According to r2SCAN, Vac$_\text{In}^{0}$ (next to 4 In and 8 Ir) in orthorhombic In$_{3}$Ir$_{5}$ (space group #65) (cell size N$_{atoms}$ = 32) has an average outward relaxation of the first-neighbor shell around the defect of -0.083 Å and a maximum host-atom displacement of 0.209 Å.
At the r2SCAN level, Vac$_\text{Cd}^{0}$ (next to 1 S and 3 Se) in orthorhombic Cd$_{3}$Mg$_{2}$SSe$_{4}$ (space group #44) (cell size N$_{atoms}$ = 30) shows an average outward relaxation of the first-neighbor shell around the defect of -0.069 Å and a maximum host-atom displacement of 0.126 Å.
At the r2SCAN level, Vac$_\text{Ge}^{0}$ (site 3 of 7) in monoclinic Ge$_{7}$Si$_{3}$C$_{4}$ (space group #8) (cell size N$_{atoms}$ = 42) shows an average outward relaxation of the first-neighbor shell around the defect of 0.371 Å and a maximum host-atom displacement of 0.475 Å.
At the r2SCAN level, Vac$_\text{Li}^{0}$ in monoclinic RuCa$_{2}$LiO$_{6}$ (space group #14) (cell size N$_{atoms}$ = 40) shows an average outward relaxation of the first-neighbor shell around the defect of 0.082 Å and a maximum host-atom displacement of 0.104 Å.
According to PBEsol, Vac$_\text{Si}^{0}$ (site 1 of 8) in trigonal PbSi$_{2}$ (space group #156) (cell size N$_{atoms}$ = 36) has an average outward relaxation of the first-neighbor shell around the defect of -0.323 Å and a maximum host-atom displacement of 0.951 Å.
At the r2SCAN level, Va$_\text{C}^{0}$ (site 6 of 6) in trigonal V$_{2}$NbTa$_{3}$C$_{6}$ (space group #156) (cell size N$_{atoms}$ = 48) shows an average outward relaxation of the first-neighbor shell around the defect of 0.106 Å and a maximum host-atom displacement of 0.150 Å.
According to r2SCAN, a neutral Ge vacancy (site 4 of 5) in Ge5Si11 (space group Cm) (32-atom cell) (remark: doubtful: a label or description may not fit the structure that was computed) has an average outward relaxation of the first-neighbor shell around the defect of -0.607 Å and a maximum host-atom displacement of 2.051 Å.
According to r2SCAN, Vac$_\text{La}^{0}$ in a sheet of LaH$_{2}$Cl (cell size N$_{atoms}$ = 72) (remark: doubtful: the cell's symmetry or starting geometry may have kept it from a lower structure) has an average outward relaxation of the first-neighbor shell around the defect of 0.741 Å and a maximum host-atom displacement of 1.550 Å.
According to r2SCAN, Vac$_\text{Sc}^{0}$ (next to 3 Ag, 1 Cu, 4 Pt and 6 Sc) in rhombohedral CuAgPt$_{2}$Sc$_{4}$ (space group #166) (cell size N$_{atoms}$ = 32) has an average outward relaxation of the first-neighbor shell around the defect of -0.140 Å and a maximum host-atom displacement of 0.965 Å.
According to r2SCAN, Vac$_\text{W}^{0}$ (site 3 of 4) in monoclinic MoW$_{7}$N$_{8}$ (space group #3) (cell size N$_{atoms}$ = 32) has an average outward relaxation of the first-neighbor shell around the defect of 0.067 Å and a maximum host-atom displacement of 0.133 Å.
According to r2SCAN+D3(BJ), Vac$_\text{Hf}^{0}$ (site 2 of 4) in trigonal ZrHf$_{4}$Se$_{8}$Te$_{2}$ (space group #156) (cell size N$_{atoms}$ = 45) has an average outward relaxation of the first-neighbor shell around the defect of 0.345 Å and a maximum host-atom displacement of 0.806 Å.
According to r2SCAN, Ag$_\text{La}^{0}$ in tetragonal AgLaMgSi$_{2}$ (space group #119) (cell size N$_{atoms}$ = 25) has an average outward relaxation of the first-neighbor shell around the defect of -0.008 Å and a maximum host-atom displacement of 0.177 Å.
At the r2SCAN level, Vac$_\text{In}^{0}$ in tetragonal In$_{2}$SbBi (space group #122) (cell size N$_{atoms}$ = 32) shows an average outward relaxation of the first-neighbor shell around the defect of -0.375 Å and a maximum host-atom displacement of 0.469 Å.
At the r2SCAN level, Vac$_\text{Sc}^{0}$ (site 1 of 2) in monoclinic ScYN$_{2}$ (space group #12) (cell size N$_{atoms}$ = 32) shows an average outward relaxation of the first-neighbor shell around the defect of 0.207 Å and a maximum host-atom displacement of 0.245 Å.
At the r2SCAN level, Vac$_\text{C}^{0}$ (site 3 of 4) in trigonal ZrHf$_{2}$C$_{3}$ (space group #164) (cell size N$_{atoms}$ = 36) shows an average outward relaxation of the first-neighbor shell around the defect of 0.111 Å and a maximum host-atom displacement of 0.111 Å.
According to r2SCAN, a neutral Sn vacancy in Sc3RhIn3Sn2 (space group P31m) (27-atom cell) has an average outward relaxation of the first-neighbor shell around the defect of -0.108 Å and a maximum host-atom displacement of 0.335 Å.